A neutral Mo vacancy (site 1 of 5) in WMo11 (Immm) (24-atom cell, W-rich) was studied in PET-OMat-S (machine-learned potential), where its E_form equals 2.98 eV.
Within DFT (r2SCAN), a neutral vacancy on the O sublattice (5-fold site) in tetragonal Ba₂CaCu₂ZnO₆ (P4/mmm, no. 123) (supercell size: 48 atoms, reference: pure elements) is found to have an E_form of 3.66 eV.
A neutral vacancy on the vanadium sublattice in tetragonal VFePt₂ (P4/mmm, no. 123) (supercell size: 32 atoms, reference: pure elements) was studied in DFT (LDA) (remark: doubtful), where its E_form equals 1.83 eV.
Neutral Cu in an interstitial position in tetragonal MgZn₂Se₃ (I4̄m2, no. 119) (supercell size: 30 atoms, reference: pure elements) was studied in r²SCAN+D3(BJ), where its E_form equals 2.81 eV.
Within DFT-PBEsol, a neutral vacancy on the C sublattice (site 2 of 2) in monoclinic TaV₅C₆ (C2/m, no. 12) (supercell size: 36 atoms, reference: pure elements) is found to have an E_form of -0.31 eV.
Within DFT-PBEsol, a neutral Se-on-Na antisite defect in tetragonal NaPoSe₂ (I4₁/amd, no. 141) (supercell size: 32 atoms, reference: pure elements) (remark: doubtful) is found to have an E_form of 3.23 eV.
Within r²SCAN+SOC, a neutral vacancy on the Al sublattice (5-fold site) in tetragonal ordered CaAu₂In₀.₅Al₁.₅ (P4̄m2, no. 115) (supercell size: 30 atoms, reference: pure elements) (remark: doubtful: it includes the strain energy of another functional's geometry) is found to have an E_form of 1.53 eV.
A neutral N vacancy (site 3 of 6) in ZrTi4NbN6 (P3m1) (48-atom cell, from the pure elements) was studied in DFT (r2SCAN) (remark: doubtful: the cells may differ in a second way, such as a distortion that only some of them made, so their differences needn't come from the stated change), where its E_form equals 3.03 eV.
A neutral In vacancy (next to 3 Ga, 2 In and 7 Mg) in Mg4In3Ga2 (C2/m) (36-atom cell, from the pure elements) was studied in hybrid DFT (HSE06) (remark: doubtful: it includes the strain energy of another functional's geometry), where its E_form equals 0.71 eV.
A neutral vacancy on the Cu sublattice in tetragonal V₃PdCu (I4mm, no. 107) (supercell size: 25 atoms, reference: pure elements) was studied in r²SCAN+SOC (remark: doubtful: it includes the strain energy of another functional's geometry), where its E_form equals 1.24 eV.
A neutral Se vacancy (next to 1 Cd and 3 Zn) in CdZn3S2Se2 (R3m) (32-atom cell, from the pure elements) was studied in hybrid DFT (HSE06) (remark: doubtful: it includes the strain energy of another functional's geometry), where its E_form equals 3.57 eV.
A neutral vacancy on the Ag sublattice (14-fold site) in tetragonal LaAg₆Al₂ (P4/mmm, no. 123) (supercell size: 36 atoms, reference: pure elements) was studied in hybrid DFT (HSE06) (remark: doubtful: it includes the strain energy of another functional's geometry), where its E_form equals 0.92 eV.
A neutral Sb vacancy (site 1 of 4) in CdIn4Sb4Se (Cm) (30-atom cell, from the pure elements) was studied in DFT (r2SCAN) (remark: doubtful: it includes the strain energy of another functional's geometry), where its E_form equals 2.38 eV.
A neutral Si vacancy in Ag2CdSiSeTe3 (Cm) (32-atom cell, from the pure elements) was studied in DFT-PBEsol, where its E_form equals 2.13 eV.
Within BEEF-vdW, a neutral Zn-on-Ag antisite in Y5AgZn2 (Fmmm) (32-atom cell, from the pure elements) (remark: doubtful: it includes the strain energy of another functional's geometry) is found to have an E_form of -0.14 eV.
A neutral S vacancy in Hg3ZnS2Se2 (Cmm2) (32-atom cell, from the pure elements) was studied in SevenNet-l3i5 (machine-learned potential), where its E_form equals 1.48 eV.
Within DFT (r2SCAN), a neutral Te interstitial in Na6OTe2 (P-3m1) (27-atom cell, from the pure elements) is found to have an E_form of 1.24 eV.
Within r²SCAN+D3(BJ), a neutral Cu vacancy (site 1 of 3) in InCu3Ga4O8 (Pmm2) (32-atom cell, from the pure elements) is found to have an E_form of 1.24 eV.
Within hybrid DFT (HSE06), neutral C in an interstitial position in trigonal barium disilicide (27-atom supercell, Si-rich conditions) (remark: doubtful: it includes the strain energy of another functional's geometry) is found to have an E_form of 2.62 eV.
A neutral Al vacancy (next to 6 Al, 1 Pt and 7 Rh) in Rh5PtAl6 (Cmmm) (36-atom cell, from the pure elements) was studied in DFT-PBEsol, where its E_form equals 2.47 eV.
A neutral Si vacancy in CeRuSiH (P4/nmm) (32-atom cell, from the pure elements) was studied in SevenNet-l3i5 (machine-learned potential), where its E_form equals 3.38 eV.
Within hybrid DFT (HSE06), a neutral vacancy on the Ba sublattice (9-fold site) in trigonal Ba₃LaFe₂O₉ (P3̄m1, no. 164) (supercell size: 30 atoms, reference: pure elements) (remark: doubtful: it includes the strain energy of another functional's geometry) is found to have an E_form of 8.47 eV.
A neutral C interstitial in WPt12 (Im-3) (26-atom cell, W-rich) was studied in SevenNet-l3i5 (machine-learned potential), where its E_form equals 1.97 eV.
Within hybrid DFT (HSE06), a neutral vacancy on the Te sublattice (next to 3 Au, 2 Ba and 1 La) in monoclinic BaLaAuTe₃ (P2₁/m, no. 11) (supercell size: 24 atoms, reference: pure elements) (remark: doubtful: it includes the strain energy of another functional's geometry) is found to have an E_form of 1.88 eV.
A neutral vacancy on the O sublattice (site 2 of 3) in bilayer manganite Sr₂LaMn₂O₇ (supercell size: 48 atoms, reference: pure elements) was studied in DFT (r2SCAN) (remark: doubtful), where its E_form equals 4.71 eV.
A neutral vacancy on the Sb sublattice (7-fold site) in hexagonal La₃ZrSb₅ (P6₃/mcm, no. 193) (supercell size: 36 atoms, reference: pure elements) was studied in vdW-DF2 (remark: doubtful: it includes the strain energy of another functional's geometry), where its E_form equals 1.40 eV.
Within DFT (r2SCAN), a neutral Zr interstitial in Zr3GaC2 (P63/mmc) (36-atom cell, from the pure elements) is found to have an E_form of 0.74 eV.
A neutral vacancy on the Se sublattice (site 3 of 9) in rhombohedral MoV₄SSe₉ (R3m, no. 160) (supercell size: 45 atoms, reference: pure elements) was studied in rVV10, where its E_form equals 1.25 eV.
A neutral vacancy on the Pb sublattice in triclinic PbSnSe₂ (P1̄, no. 2) (supercell size: 32 atoms, reference: pure elements) was studied in DFT (r2SCAN) (remark: doubtful), where its E_form equals 1.16 eV.
A neutral In-on-Ga antisite defect (site 3 of 3) in tetragonal Ba₂In₃Ga₄Sn (P4̄m2, no. 115) (supercell size: 30 atoms, reference: pure elements) was studied in PET-OMat-S (machine-learned potential), where its E_form equals 0.12 eV.
A neutral Mg-on-La antisite (site 1 of 5) in MgLa12Al3 (P4/mmm) (32-atom cell, from the pure elements) was studied in r²SCAN+SOC (remark: doubtful: it includes the strain energy of another functional's geometry), where its E_form equals -0.16 eV.
Within DFT-PBEsol, a neutral vacancy on the Ga sublattice in hexagonal V₃GaC₂ (P6₃/mmc, no. 194) (supercell size: 48 atoms, reference: pure elements) is found to have an E_form of 2.52 eV.